At the DFT-PBEsol level, a neutral Fr vacancy in Fr2Ni3S4 in Fmmm (36-atom cell, from the pure elements) shows a defect formation energy of 2.2 eV. According to BEEF-vdW, a neutral Fe vacancy (site 1 of 5) in SrFe12O19 in P63/mmc (64-atom cell) (remark: doubtful) has a density of states N(E) averaged over approximately E$_F$ ± 0.4 eV of 0.751 states/eV per atom, a spin polarisation of the electronic states near the Fermi level of -55.07 %, a net magnetic moment of the simulation cell (spin only) of 49.62 μ_B and a largest single-site spin moment (m$_{max}$) of 3.594 μ_B. At the rMS-RPBEl level, Sc substituting for Ti (site 2 of 2) in Hf2Ti2SSe7 in P3m1 (12.5% Sc) (remark: doubtful: the average over energy may be far from the value at the Fermi level itself, and can even change the other way) shows a density of states N(E) averaged over approximately E$_F$ ± 0.4 eV of 0.159 states/eV per atom. According to HSE12, a (0001)-oriented AlP$_3$ surface in R$\bar{3}$m, #166 (d$_{slab}$ = 9.1 Å) has a CBM depth below vacuum of 5.0 eV. At the DFT-HSE06 level, the point defect K$_\text{Na}^{0}$ (site 1 of 2) in ordered K$_{0.2}$Na$_{0.8}$I in Immm, #71 (30-atom supercell) shows an average displacement of first-nearest-neighbor atoms away from the defect site of 0.151 angstrom and a maximum change in position of a host atom of 0.167 angstrom. At the PBEsol+U+SOC level, SmNi2Sb2 in P4/nmm (remark: not the ground state) shows a calculated VBM–CBM gap of 0.0 eV. At the PBEsol+D3(BJ) level, the (11-20) surface of Zn4SSe3 in P3m1 (9.8 Å film) shows an E$_{vac}$ − E$_{VBM}$ of 6.0 eV. At the OFR2 level, the point defect Vac$_\text{Bi}^{0}$ (site 1 of 2) in Sc$_5$SbBi$_4$ in Immm, #71 (30-atom supercell) shows a density of states N(E) averaged over approximately E$_F$ ± 0.4 eV of 0.312 states/eV per atom. According to DFT-r2SCAN, a neutral C interstitial in Mo3Cr2N5 in P-6m2 (40-atom cell) has a maximum change in position of a host atom of 0.593 angstrom. According to DFT-PBEsol, V$_2$Pt$_3$Pd in Cmmm, #65 has a calculated VBM–CBM gap of 0.0 eV. According to r²SCAN+rVV10, the point defect Cu$_\text{Fe}$ in ZrFe$_3$B$_2$ in P6/mmm, #191 (1-in-18 replacement) (remark: doubtful: it includes the strain energy of another functional's geometry) has a substitution energy E$_{sub}$ of 0.9 eV. According to PBEsol+D3(BJ), BSi$_2$As in I$\bar{4}$2d, #122 (remark: doubtful: it includes the strain energy of another functional's geometry) has a formation energy of -0.1 eV per atom.